DFT results

Q: What does r2SCAN give for Mg2NbN3 (magnesium niobium nitride) (C2/c, No. 15)?
A: The largest normal-mode wavenumber at the simulation cell's Brillouin-zone center is 795.2 cm^-1.

Q: What does MACE-MPA-0 (machine-learned potential) give for W2AgCuAl8 (P312)?
A: The G_H is 51.03 GPa, the aggregate Young's modulus Y (VRH) is 135.7 GPa, the stiffness matrix element C11 is 172.2 GPa, the stiffness matrix element C12 is 111.0 GPa, the stiffness matrix element C13 is 93.30 GPa and the stiffness matrix element C33 is 269.4 GPa.

Q: What does r²SCAN+D4 give for Ga6AlN7 (gallium aluminum nitride) (R3m, No. 160)?
A: The effective mass of electrons is 0.19 m_e.

Task: estimate the HSEsol result for Ag2Cu intermetallic (P4/nmm, No. 129).
Answer: lowest Γ-point phonon frequency excluding acoustic modes (imaginary reported as negative) 64.73 cm^-1